Within HSE06, InGaAl3N5 (Imm2) is found to have a computed band gap of 3.21 eV.